Simulation summary

crystal; symmetry; system; functional; remark; result
Si; Fd-3m; ordered alloy with Al substituting for 1 of 16 Si atoms, Si15Al (F-43m), uncharged cell, pure shear stress on (111) along [11-2], other stresses zero; DFT (r2SCAN); -; "smallest silicon–aluminum separation at maximum stress between atoms that were neighbours at zero strain 2.41 Å; maximum Si–Al bond length at peak stress (bonds as defined in the unstrained crystal) 2.51 Å; minimum Si–Si distance at maximum stress among atoms that are neighbors in the unstrained crystal 2.29 Å; largest separation of initially neighboring silicon atoms at the highest stress reached 2.44 Å"
Si at the Σ3 (112)[1-10] symmetric tilt grain boundary in fcc Al; -; substituting for Al, 2.56 solute atoms per nm²; DFT (r2SCAN); the solute changed the boundary's structure; "smallest distance between an silicon atom and any aluminum atom 2.64 Å; segregation-induced normal expansion of the grain boundary, relative to the undecorated boundary -0.25 Å"